Computed values

1. tetragonal ClNNp [P4/nmm], (001) face: r²SCAN ΔE<sub>ads</sub>(OH) with the XC functional of this run 0.07 eV